Calculated properties

compound  symmetry  case  theory  remark  result
monoclinic HfO2  P2_1/c, No. 14  N_O–N_O pair, on the O site with 3 Hf neighbours at a mean 2.08 Å and the O site with 3 Hf neighbours at a mean 2.08 Å, net spin 1 μB at charge +3 and 2 μB at charge +2, in a metastable form at charge +2  HSE06 hybrid DFT  it has rearranged away from the named sites; such values missed their lab check  luminescence band width at 0 K for capture of an electron by the defect with charge +3 0.54 eV
α-cristobalite SiO2(101) with 4.9 single silanols per nm²  -  band of the Si-O stretch of OH bonded to Si (mixed with the bend of OH bonded to Si; motion of the slab's own bonds; 7 modes per cell) at the reacting site before the step O-SiMe3* + Al2Me6 → O-Al2Me5* + SiMe4 (earlier: SiMe3(NMe2) binds at O-H and loses NMe2 as HNMe2), 1.6 nm² cell  r2SCAN+rVV10  not checked against measurements  IR intensity per cell from the dynamic dipole normal to the surface 580 km/mol